Calculated properties

amorphous HfO2 with a surface F density of 6.7 nm⁻², reaction [C6H7N]* + HfCl4 → [C6H7N]·HfCl4 at a full inhibitor layer of aniline (bound by aniline → aniline*; 3.3 per nm²), less one molecule per cell,, 1.19 nm² slab cell, gas phase at 10 Pa / transition-state theory on r2SCAN+rVV10 (remark: not checked against measurements; one patch of a glass that a learned potential made; the slab has a lower form; with estimated vibrations) / log10(A / s⁻¹) for the reaction from the adsorbed state at 250 °C: 13.1 / log10 k_fwd (k_fwd in s⁻¹, adsorbed reactant) at 250 °C: 1.2
Cu(100) with 0.5 ML Cl in fourfold hollows, c(2×2), reaction RuO4 → RuO3* + O*, 1.01 nm² slab cell, gas phase at 10 Pa / transition-state theory on r2SCAN+rVV10 (remark: this method missed its lab check on sticking probabilities; a higher saddle may lie on the way; other bonds change too; the saddle may be that of another motion; with estimated vibrations) / log10(A / s⁻¹) for the reaction from the adsorbed state at 250 °C: 10.3 / log10 k_fwd (k_fwd in s⁻¹, adsorbed reactant) at 250 °C: 7.7
TiN (100), bare, reaction MoO2Cl2 → MoO2Cl2* (between the inhibitors) at a full inhibitor layer of butylsilane (bound by SiH3(nBu) → SiC4H11* + ½ H2; 5.6 per nm²), less one molecule per cell,, 1.78 nm² slab cell, gas phase at 10 Pa / transition-state theory on r2SCAN+rVV10 (remark: not checked against measurements; from a constrained structure, not a true saddle; may include the layer's own decomposition; the reference layer relaxed to a lower form; the top may be a constrained point on the way into the layer; with estimated vibrations) / log10(A / s⁻¹) for the reaction from the adsorbed state at 400 °C: 12.2
Ru (0001), bare, reaction [C8H18O3P]* + Ru(tmm)(CO)3 → [C8H18O3P]Ru(tmm)(CO)2* + CO (Ru(tmm)(CO)3 = tricarbonyl(trimethylenemethane)ruthenium) at a full inhibitor layer of octylphosphonic acid (bound by OctPO3H2 → PC8H18O3* + ½ H2; 5.7 per nm²), less one molecule per cell,, 1.57 nm² slab cell, gas phase at 10 Pa / transition-state theory on r2SCAN+rVV10 (remark: not checked against measurements; from a constrained structure, not a true saddle; the reference layer relaxed to a lower form; with estimated vibrations) / log10(A / s⁻¹) for the reaction from the adsorbed state at 250 °C: 12.5 / log10 k_fwd (k_fwd in s⁻¹, adsorbed reactant) at 250 °C: -33.0
bare W(110), reaction [C6H5N]H* + MoO2(acac)2 → [C6H5N]MoO2(acac)* + Hacac (MoO2(acac)2 = bis(acetylacetonato)dioxomolybdenum) at a full inhibitor layer of aniline (bound by aniline → C6H6N* + ½ H2; 2.7 per nm²), 1.48 nm² cell, gas at 10 Pa / transition-state theory on r2SCAN+rVV10 (remark: not checked against measurements; from a constrained structure, not a true saddle; with estimated vibrations) / log10(A / s⁻¹) for the reaction from the adsorbed state at 250 °C: 13.1 / log10 k_fwd (k_fwd in s⁻¹, adsorbed reactant) at 250 °C: -3.4
amorphous TiO2 with 4.1×10¹⁴ OH/cm², reaction [C5H7O2]* + TiCl4 → Cl* + [C5H7O2]TiCl3* at a full inhibitor layer of acetylacetone (enol) (bound by Hacac + OH* → C5H7O2* + H2O; 2.0 per nm²), less one molecule per cell,, 1.46 nm² slab cell, gas phase at 10 Pa / transition-state theory on r2SCAN+rVV10 (remark: not checked against measurements; from a constrained structure, not a true saddle; one patch of a glass that a learned potential made; with estimated vibrations) / log10(A / s⁻¹) for the reaction from the adsorbed state at 250 °C: 13.1 / log10 k_fwd (k_fwd in s⁻¹, adsorbed reactant) at 250 °C: 6.2
2×1 reconstruction of Si(100) with one NH2 and one H coadsorbed on each dimer and NH2 at the same end of every dimer in a row, reaction N-H* + HfCp(NMe2)3 → N-Hf(NMe2)3* + CpH (HfCp(NMe2)3 = (cyclopentadienyl)tris(dimethylamido)hafnium), 1.18 nm² slab cell, gas phase at 10 Pa / transition-state theory on r2SCAN+rVV10 (remark: this method missed its lab check on sticking probabilities; a higher saddle may lie on the way; crowded by its periodic images; with estimated vibrations) / log10(A / s⁻¹) for the reaction from the adsorbed state at 250 °C: 10.4 / log10 k_fwd (k_fwd in s⁻¹, adsorbed reactant) at 250 °C: -4.3
amorphous SiO2 with 4.1 OH per nm², reaction O-H* + TiBr4 → O-TiBr3* + HBr at a full inhibitor layer of (dimethylamino)trimethylsilane (bound by SiMe3(NMe2) + H* → SiC3H9* + C2H7N; 2.8 per nm²), 1.45 nm² cell, gas at 10 Pa / transition-state theory on r2SCAN+rVV10 (remark: not checked against measurements; one patch of a glass that a learned potential made; the slab has a lower form; with estimated vibrations) / log10(A / s⁻¹) for the reaction from the adsorbed state at 400 °C: 12.1 / log10 k_fwd (k_fwd in s⁻¹, adsorbed reactant) at 400 °C: -2.9